First-principles data

At the PBEsol+SOC level, Mg4Ir7As6 [Im-3m] shows a transition temperature Tc calculated with μ* set to 0.10 of 0.30 K and a transition temperature Tc calculated with μ* set to 0.16 of 0.00 K.
At the r2SCAN+rVV10 and r2SCAN level, SrCa2SnSe4 [P2/m] shows a wavenumber of the most intense infrared band of 171 cm-1, an intensity of the strongest IR band of 429 km/mol, a total IR intensity of 2631 km/mol and a wavenumber of the highest-lying longitudinal polar phonon of 251 cm-1.
At the r2SCAN+rVV10 level, AgS2 [C2/m, no. 12] shows a largest phonon frequency in the Brillouin zone of 545 cm-1.
According to r2SCAN+U, BiFeMnO6Sr [R3, no. 146] has an atomic volume of 11.7 Å³/atom.
At the r²SCAN level, Ge2Pt3 [Pnma, no. 62] (at 300 kelvin) (remark: metallic, and in good metals electrons carry most of the heat; the lattice part leaves out scattering by electrons, so may be too high) shows a κ_lat (a axis) of 1.1 W/m-K, a lattice thermal conductivity κl in the b direction of 1.5 W/m-K and a lattice thermal conductivity along [001] of 1.2 W/m-K.
At the r2SCAN+rVV10 level, Ba3SSe2 [P-3m1, no. 164] (remark: without LO-TO splitting) shows a highest-frequency Γ mode without LO–TO splitting of 211 cm-1.
At the r2SCAN+rVV10 level, BaInP [Pnma, no. 62] (at 600 kelvin) shows a percentage ratio of third-order to harmonic forces under classical thermal sampling of 30, a Γ_4ph as a percentage of Γ_total for heat-carrying phonons of 10 and a Wigner coherence term as a percentage of total κL of 7.
At the r²SCAN level, In4Pt4Y [P63/mmc, no. 194] shows a one-dimensional rms displacement of Y atoms at 298 K of 0.076 Å, a one-dimensional rms displacement of Pt atoms at 298 K of 0.083 Å and a one-dimensional rms displacement of In atoms at 298 K of 0.086 Å.